Task: estimate the PBEsol result for IrCo2NiAl4 (R-3m, no. 166).
Answer: a 4.084 Å and unit-cell edge length c 20.01 Å

Task: estimate the PBEsol result for Cs2NaFeBr6 (I4/mmm, no. 139) (remark: not the ground state).
Answer: a 7.653 Å and unit-cell edge length c 10.82 Å

Q: What does r2SCAN give for Pt2ZnSi (P21/m)?
A: The a is 5.476 Å, the b-axis length is 3.579 Å, the unit-cell edge length c is 6.459 Å, the mass per unit volume is 12.69 g/cm^3, the avg. NN distance rNN is 2.463 Å and the mean bond length at the Si site for 6-fold coordination is 2.431 Å.

Task: estimate the r2SCAN result for In3AlN3As (P3m1).
Answer: a 3.647 Å and unit-cell edge length c 11.87 Å

Q: What does PBEsol give for the point defect Mg_{In} in Heusler HoAg2In (substituted fraction x = 1/8)?
A: The a is 6.905 Å, the average distance from the dopant site to its 8 nearest neighbors is 2.941 Å and the relative change in volume per atom is 0.152 %.

Task: estimate the PBEsol result for the point defect P_{S} in CsGdS2 (P6_3/mmc, no. 194) (substituted fraction x = 1/16).
Answer: a 4.075 Å, unit-cell edge length c 15.89 Å and relative change in volume per atom 0.262 %

Q: What does r2SCAN give for the point defect I_{Po} in La2PoH4 (R-3m, no. 166) (substituted fraction x = 1/4)?
A: The a is 4.128 Å, the unit-cell edge length c is 24.58 Å, the average distance from the dopant site to its 14 nearest neighbors is 3.419 Å and the relative change in volume per atom is 0.077 %.

Task: estimate the r²SCAN+rVV10 result for the point defect Te_{As} (6-fold site) in As2Se3 (C2/m, no. 12) (substituted fraction x = 1/12).
Answer: a 13.69 Å, b-axis length 3.818 Å, unit-cell edge length c 9.557 Å, average distance from the dopant site to its 6 nearest neighbors 2.802 Å and relative change in volume per atom 2.821 %

Task: estimate the r2SCAN result for Ge4Si (Cm, no. 8).
Answer: a 13.18 Å, b-axis length 3.977 Å and unit-cell edge length c 9.734 Å

Q: What does r2SCAN give for MgWPt2 (P4/mmm, no. 123)?
A: The a is 2.804 Å and the unit-cell edge length c is 7.863 Å.

Task: estimate the r2SCAN result for Te substituting for S (site 1 of 3) in Ag2CdGeS4 (Pmn21) (1 in 16).
Answer: a 7.822 Å, b-axis length 7.165 Å, unit-cell edge length c 6.704 Å, average distance from the dopant site to its 4 nearest neighbors 2.728 Å and relative change in volume per atom 2.142 %

Task: estimate the r2SCAN result for the point defect Ta_{Ti} (8-fold site) in Ti4WRu3 (P4/mmm, no. 123) (substituted fraction x = 1/16).
Answer: a 3.083 Å, unit-cell edge length c 12.53 Å, average distance from the dopant site to its 8 nearest neighbors 2.672 Å and relative change in volume per atom 0.646 %

Task: estimate the r2SCAN result for Mg6ZnAl (P-6m2).
Answer: a 6.162 Å and unit-cell edge length c 4.899 Å

Task: estimate the r2SCAN result for the point defect Cd_{Ga} (12-fold site) in LaCu4Ga6 (P-6m2, no. 187) (substituted fraction x = 1/18).
Answer: a 7.102 Å, unit-cell edge length c 4.092 Å, average distance from the dopant site to its 12 nearest neighbors 2.908 Å and relative change in volume per atom 1.049 %

Q: What does r2SCAN give for Pb substituting for K in KNbO3 (P4mm) (1 in 8) (remark: doubtful: the k-mesh, or the interpolation on it, may be too coarse)?
A: The a is 4.003 Å, the unit-cell edge length c is 4.005 Å, the average distance from the dopant site to its 12 nearest neighbors is 2.804 Å and the relative change in volume per atom is -1.117 %.

Q: What does r²SCAN+rVV10 give for beta-GaTe?
A: The a is 4.068 Å and the unit-cell edge length c is 16.99 Å.
In the lab, GaTe (P63/mmc) shows a = 4.06, c = 16.96 Å (GaS type).